Computed values

(010)-oriented ordered Al$_{0.75}$In$_{0.25}$N surface (space group #8), film 4.8 angstroms in thickness by vdW-DF-cx (remark: doubtful: it includes the strain energy of another functional's geometry) → surface energy per unit area 2.35 J/m²
(100)-oriented AgIn surface (space group #12), film 7.2 angstroms in thickness by PBE → surface energy per unit area 0.48 J/m²
β-Cu2P2O7 (space group C2/m), (110) surface, 10.4 Å film by PBE → surface energy per unit area 0.31 J/m²
(100)-oriented Cs$_{2}$S$_{3}$ surface (space group #36), film 7.6 angstroms in thickness by PET-MAD-S 1.6 (machine-learned potential) → surface energy per unit area 0.20 J/m²